Q: What does r2SCAN give for a neutral native S interstitial in PbCd<sub>5</sub>S<sub>6</sub> [Pm, No. 6] (calculated in a cell of 24 atoms)?
A: The largest shift of a host atom is 0.327 Å.

Task: estimate the r2SCAN result for a neutral H interstitial in Y<sub>4</sub>Pd<sub>3</sub>Ge [Pmm2, No. 25] (calculated in a cell of 32 atoms).
Answer: largest shift of a host atom 0.124 Å

Q: What does r2SCAN give for a neutral O interstitial in MoRh<sub>2</sub> [Cmcm, No. 63] (calculated in a cell of 36 atoms)?
A: The largest shift of a host atom is 0.234 Å.

Q: What does r2SCAN give for a neutral vacant O site (4-fold site) in Sr<sub>2</sub>CdTeO<sub>6</sub> [C2/m, No. 12] (calculated in a cell of 30 atoms)?
A: The largest shift of a host atom is 0.545 Å.